{"compound": "CsCl-type IrAl(110) with 4.0 Cl atoms per nm², deposited at random and annealed", "system": "mean of 2 samples, 101 Å² surface cell", "method": "LAK + Boltzmann transport", "remark": "the same calculation in r2SCAN missed its lab check on pure metals; a wider cell would probably scatter more", "diffuseness 1 - p of electron scattering (share of drift momentum lost, 0 if specular)": 0.424, "added resistivity times thickness per surface of a thick film (averaged over current directions) [μΩ cm nm]": 20.72, "added resistivity times thickness per surface of a thick film (current along [001]) [μΩ cm nm]": 10.65, "added resistivity times thickness per surface of a thick film (current along [1-10]) [μΩ cm nm]": 31.12}
{"compound": "D019 Al3Y(0001) with a flat, clean surface", "system": "in-plane cell area 137 Å²", "method": "LAK + Boltzmann transport", "remark": "the same calculation in r2SCAN missed its lab check on pure metals", "diffuseness 1 - p of electron scattering (share of drift momentum lost, 0 if specular)": 0.323, "added resistivity times thickness per surface of a thick film [μΩ cm nm]": 18.50, "diffuseness 1 - p of electron scattering (share of drift momentum lost, 0 if specular) (before relaxation)": 0.327, "added resistivity times thickness per surface of a thick film (if it were fully diffuse) [μΩ cm nm]": 57.34}
{"compound": "clean NiAl(110) surface (CsCl-type structure)", "system": "in-plane cell area 93 Å²", "method": "LAK + Boltzmann transport", "remark": "the same calculation in r2SCAN missed its lab check on pure metals", "diffuseness 1 - p of electron scattering (share of drift momentum lost, 0 if specular)": 0.226, "added resistivity times thickness per surface of a thick film (averaged over current directions) [μΩ cm nm]": 3.14, "added resistivity times thickness per surface of a thick film (current along [001]) [μΩ cm nm]": 2.77, "added resistivity times thickness per surface of a thick film (current along [1-10]) [μΩ cm nm]": 3.52, "diffuseness 1 - p of electron scattering (share of drift momentum lost, 0 if specular) (before relaxation)": 0.185, "added resistivity times thickness per surface of a thick film (if it were fully diffuse) [μΩ cm nm]": 13.92}
{"compound": "fcc Rh(100) with 7.8 nm⁻² of C, randomly deposited and then annealed", "system": "configurational average (2 samples), supercell area A = 116 Å²", "method": "LAK + Boltzmann transport", "remark": "the same calculation in r2SCAN missed its lab check", "diffuseness 1 - p of electron scattering (share of drift momentum lost, 0 if specular)": 0.670, "added resistivity times thickness per surface of a thick film [μΩ cm nm]": 4.42}
{"compound": "L12 Ni3Si(111) with a flat, clean surface", "system": "primitive in-plane cell", "method": "LAK + Boltzmann transport", "remark": "the same calculation in r2SCAN missed its lab check on pure metals", "diffuseness 1 - p of electron scattering (share of drift momentum lost, 0 if specular)": 0.652, "added resistivity times thickness per surface of a thick film [μΩ cm nm]": 29.65, "diffuseness 1 - p of electron scattering (share of drift momentum lost, 0 if specular) (before relaxation)": 0.655, "added resistivity times thickness per surface of a thick film (if it were fully diffuse) [μΩ cm nm]": 45.50}
{"compound": "fcc Rh(111) under a graphene monolayer", "system": "100 Å² surface cell", "method": "PBEsol + Boltzmann transport", "remark": "the same calculation in r2SCAN missed its lab check", "diffuseness 1 - p of electron scattering (share of drift momentum lost, 0 if specular)": 0.633, "added resistivity times thickness per surface of a thick film [μΩ cm nm]": 3.31}
{"compound": "atomically rough fcc Al(111) (Al adatoms on random lattice sites, θ = 0.5 ML)", "system": "configurational average (2 samples), supercell area A = 111 Å²", "method": "r²SCAN + Boltzmann transport", "remark": "this method missed its lab check", "diffuseness 1 - p of electron scattering (share of drift momentum lost, 0 if specular)": 0.928, "added resistivity times thickness per surface of a thick film [μΩ cm nm]": 8.79}
{"compound": "L12 Al3Zr(111) with a flat, clean surface", "system": "primitive in-plane cell", "method": "LAK + Boltzmann transport", "remark": "the same calculation in r2SCAN missed its lab check on pure metals", "diffuseness 1 - p of electron scattering (share of drift momentum lost, 0 if specular)": 0.486, "added resistivity times thickness per surface of a thick film [μΩ cm nm]": 8.54, "diffuseness 1 - p of electron scattering (share of drift momentum lost, 0 if specular) (before relaxation)": 0.503, "added resistivity times thickness per surface of a thick film (if it were fully diffuse) [μΩ cm nm]": 17.58}
{"compound": "Si-terminated MnP-type IrSi(001) with a flat, clean surface", "system": "cut with its top layer 0.89 Å above the next (Ir) layer, primitive surface cell", "method": "LAK + Boltzmann transport", "remark": "the same calculation in r2SCAN missed its lab check on pure metals", "diffuseness 1 - p of electron scattering (share of drift momentum lost, 0 if specular)": 0.683, "added resistivity times thickness per surface of a thick film (averaged over current directions) [μΩ cm nm]": 65.55, "added resistivity times thickness per surface of a thick film (current along [010]) [μΩ cm nm]": 0.17, "added resistivity times thickness per surface of a thick film (current along [100]) [μΩ cm nm]": 130.92, "diffuseness 1 - p of electron scattering (share of drift momentum lost, 0 if specular) (before relaxation)": 0.480, "added resistivity times thickness per surface of a thick film (if it were fully diffuse) [μΩ cm nm]": 95.97}
{"compound": "N/RuAl(100) (CsCl type, Al termination, 1 adatom/cell)", "system": "in-plane cell area 142 Å²", "method": "r²SCAN + Boltzmann transport", "remark": "this method missed its lab check on pure metals; a wider cell would probably scatter more", "diffuseness 1 - p of electron scattering (share of drift momentum lost, 0 if specular)": 0.199, "added resistivity times thickness per surface of a thick film [μΩ cm nm]": 1.66, "diffuse-scattering cross-section per defect [Å²]": 26.4, "rise in resistivity times thickness over the clean surface's, scaled to one defect per nm² [μΩ cm nm]": 2.20}
{"compound": "fcc Ir(110) with a single Cl adatom per supercell", "system": "in-plane cell area 125 Å²", "method": "PBEsol + Boltzmann transport", "remark": "the same calculation in r2SCAN missed its lab check", "diffuseness 1 - p of electron scattering (share of drift momentum lost, 0 if specular)": 0.560, "added resistivity times thickness per surface of a thick film (averaged over current directions) [μΩ cm nm]": 3.89, "added resistivity times thickness per surface of a thick film (current along [1-10]) [μΩ cm nm]": 2.95, "added resistivity times thickness per surface of a thick film (current along [001]) [μΩ cm nm]": 4.83, "diffuse-scattering cross-section per defect [Å²]": 9.0, "rise in resistivity times thickness over the clean surface's, scaled to one defect per nm² [μΩ cm nm]": 0.62}
{"compound": "Pmmn Cu3Al(100) with one adsorbed N atom per cell", "system": "92 Å² surface cell, with the a axis shorter than b", "method": "r²SCAN + Boltzmann transport", "remark": "this method missed its lab check on pure metals", "diffuseness 1 - p of electron scattering (share of drift momentum lost, 0 if specular)": 0.548, "added resistivity times thickness per surface of a thick film (averaged over current directions) [μΩ cm nm]": 9.18, "added resistivity times thickness per surface of a thick film (current along [001]) [μΩ cm nm]": 8.53, "added resistivity times thickness per surface of a thick film (current along [010]) [μΩ cm nm]": 9.82, "diffuse-scattering cross-section per defect [Å²]": 40.8, "rise in resistivity times thickness over the clean surface's, scaled to one defect per nm² [μΩ cm nm]": 6.82}
{"compound": "Si-terminated fluorite CoSi2(111) with 8.2 F atoms per nm², deposited at random and annealed", "system": "mean of 2 samples, cut with its top layer 0.77 Å above the next (Co) layer, 147 Å² surface cell", "method": "r²SCAN + Boltzmann transport", "remark": "this method missed its lab check on pure metals", "diffuseness 1 - p of electron scattering (share of drift momentum lost, 0 if specular)": 0.629, "added resistivity times thickness per surface of a thick film [μΩ cm nm]": 11.88}
{"compound": "D513 Ni2Al3(11-20) with a flat, clean surface", "system": "in-plane cell area 135 Å²", "method": "LAK + Boltzmann transport", "remark": "the same calculation in r2SCAN missed its lab check on pure metals", "diffuseness 1 - p of electron scattering (share of drift momentum lost, 0 if specular)": 0.069, "added resistivity times thickness per surface of a thick film (averaged over current directions) [μΩ cm nm]": 2.18, "added resistivity times thickness per surface of a thick film (current along [0001]) [μΩ cm nm]": 2.16, "added resistivity times thickness per surface of a thick film (current along [1-100]) [μΩ cm nm]": 2.20, "diffuseness 1 - p of electron scattering (share of drift momentum lost, 0 if specular) (before relaxation)": 0.075, "added resistivity times thickness per surface of a thick film (if it were fully diffuse) [μΩ cm nm]": 31.60}
{"compound": "L10 TiAl(111) with one adsorbed F atom per cell", "system": "in-plane cell area 111 Å²", "method": "PBEsol + Boltzmann transport", "remark": "the same calculation in r2SCAN missed its lab check on pure metals", "diffuseness 1 - p of electron scattering (share of drift momentum lost, 0 if specular)": 0.872, "added resistivity times thickness per surface of a thick film (averaged over current directions) [μΩ cm nm]": 15.49, "added resistivity times thickness per surface of a thick film (current along [1-10]) [μΩ cm nm]": 12.41, "added resistivity times thickness per surface of a thick film (current along [11-2]) [μΩ cm nm]": 18.57, "diffuse-scattering cross-section per defect [Å²]": 3.1, "rise in resistivity times thickness over the clean surface's, scaled to one defect per nm² [μΩ cm nm]": 0.54}
{"compound": "atomically smooth, adsorbate-free Al-terminated RhAl(100) with the CsCl structure", "system": "primitive in-plane cell", "method": "PBEsol + Boltzmann transport", "remark": "the same calculation in r2SCAN missed its lab check on pure metals", "diffuseness 1 - p of electron scattering (share of drift momentum lost, 0 if specular)": 0.031, "added resistivity times thickness per surface of a thick film [μΩ cm nm]": 1.27, "diffuseness 1 - p of electron scattering (share of drift momentum lost, 0 if specular) (before relaxation)": 0.033, "added resistivity times thickness per surface of a thick film (if it were fully diffuse) [μΩ cm nm]": 41.00}
{"compound": "D022 Al3Ti(112) with one adsorbed C atom per cell", "system": "110 Å² surface cell", "method": "LAK + Boltzmann transport", "remark": "the same calculation in r2SCAN missed its lab check on pure metals", "diffuseness 1 - p of electron scattering (share of drift momentum lost, 0 if specular)": 0.893, "added resistivity times thickness per surface of a thick film (averaged over current directions) [μΩ cm nm]": 22.56, "added resistivity times thickness per surface of a thick film (current along [11-1]) [μΩ cm nm]": 28.22, "added resistivity times thickness per surface of a thick film (current along [1-10]) [μΩ cm nm]": 16.93, "diffuse-scattering cross-section per defect [Å²]": 22.3, "rise in resistivity times thickness over the clean surface's, scaled to one defect per nm² [μΩ cm nm]": 5.63}
{"compound": "bcc Mo(211) with one adsorbed Ti atom per cell", "system": "146 Å² surface cell", "method": "r²SCAN + Boltzmann transport", "remark": "this method missed its lab check", "diffuseness 1 - p of electron scattering (share of drift momentum lost, 0 if specular)": 0.597, "added resistivity times thickness per surface of a thick film (averaged over current directions) [μΩ cm nm]": 6.85, "added resistivity times thickness per surface of a thick film (current along [1-1-1]) [μΩ cm nm]": 6.25, "added resistivity times thickness per surface of a thick film (current along [01-1]) [μΩ cm nm]": 7.45, "diffuse-scattering cross-section per defect [Å²]": 31.2, "rise in resistivity times thickness over the clean surface's, scaled to one defect per nm² [μΩ cm nm]": 3.58}
{"compound": "hcp Ru(10-10) under a thin melt-quenched TaN layer", "system": "layer of 43 atoms per nm², mean of 2 samples, cut with its top layer 0.78 Å above the next, 92 Å² surface cell", "method": "r²SCAN + Boltzmann transport", "remark": "this method missed its lab check; a learned potential made the layer", "diffuseness 1 - p of electron scattering (share of drift momentum lost, 0 if specular)": 0.722, "added resistivity times thickness per surface of a thick film (averaged over current directions) [μΩ cm nm]": 4.88, "added resistivity times thickness per surface of a thick film (current along [1-210]) [μΩ cm nm]": 6.34, "added resistivity times thickness per surface of a thick film (current along [0001]) [μΩ cm nm]": 3.42}
{"compound": "hcp Ru(10-10) with one adsorbed O atom per cell", "system": "cut with its top layer 0.78 Å above the next, 92 Å² surface cell", "method": "r²SCAN + Boltzmann transport", "remark": "this method missed its lab check", "diffuseness 1 - p of electron scattering (share of drift momentum lost, 0 if specular)": 0.663, "added resistivity times thickness per surface of a thick film (averaged over current directions) [μΩ cm nm]": 4.49, "added resistivity times thickness per surface of a thick film (current along [1-210]) [μΩ cm nm]": 5.55, "added resistivity times thickness per surface of a thick film (current along [0001]) [μΩ cm nm]": 3.41, "diffuse-scattering cross-section per defect [Å²]": 19.3, "rise in resistivity times thickness over the clean surface's, scaled to one defect per nm² [μΩ cm nm]": 1.31}
{"compound": "CsCl-type IrAl(110) under a thin melt-quenched Ru layer", "system": "layer of 32 atoms per nm², mean of 2 samples, 101 Å² surface cell", "method": "r²SCAN + Boltzmann transport", "remark": "this method missed its lab check on pure metals; a learned potential made the layer; so thin a layer can crystallize, which makes the result depend on the cell; a wider cell would probably scatter more", "diffuseness 1 - p of electron scattering (share of drift momentum lost, 0 if specular)": 0.304, "added resistivity times thickness per surface of a thick film (averaged over current directions) [μΩ cm nm]": 13.20, "added resistivity times thickness per surface of a thick film (current along [001]) [μΩ cm nm]": 4.16, "added resistivity times thickness per surface of a thick film (current along [1-10]) [μΩ cm nm]": 21.98}
{"compound": "Pnma Rh2Si(010) with one adsorbed H atom per cell", "system": "in-plane cell area 80 Å²", "method": "r²SCAN + Boltzmann transport", "remark": "this method missed its lab check on pure metals; a wider cell would probably scatter more", "diffuseness 1 - p of electron scattering (share of drift momentum lost, 0 if specular)": 0.540, "added resistivity times thickness per surface of a thick film (averaged over current directions) [μΩ cm nm]": 12.69, "added resistivity times thickness per surface of a thick film (current along [100]) [μΩ cm nm]": 17.09, "added resistivity times thickness per surface of a thick film (current along [001]) [μΩ cm nm]": 8.28, "diffuse-scattering cross-section per defect [Å²]": 7.9, "rise in resistivity times thickness over the clean surface's, scaled to one defect per nm² [μΩ cm nm]": 1.85}
{"compound": "bcc W(110) with an ordered adlayer of one H atom per primitive surface cell", "system": "primitive in-plane cell", "method": "LAK + Boltzmann transport", "remark": "the same calculation in r2SCAN missed its lab check; the layer's order was imposed; the layer has no moiré or disorder to scatter from", "diffuseness 1 - p of electron scattering (share of drift momentum lost, 0 if specular)": 0.034, "added resistivity times thickness per surface of a thick film (averaged over current directions) [μΩ cm nm]": 0.56, "added resistivity times thickness per surface of a thick film (current along [001]) [μΩ cm nm]": 0.41, "added resistivity times thickness per surface of a thick film (current along [1-10]) [μΩ cm nm]": 0.71}
{"compound": "PdSi(010) (MnP type) + 0.5 ML self-adatoms (random lattice sites)", "system": "configurational average (2 samples), supercell area A = 137 Å²", "method": "LAK + Boltzmann transport", "remark": "the same calculation in r2SCAN missed its lab check on pure metals", "diffuseness 1 - p of electron scattering (share of drift momentum lost, 0 if specular)": 0.904, "added resistivity times thickness per surface of a thick film (averaged over current directions) [μΩ cm nm]": 20.48, "added resistivity times thickness per surface of a thick film (current along [100]) [μΩ cm nm]": 16.07, "added resistivity times thickness per surface of a thick film (current along [001]) [μΩ cm nm]": 24.89}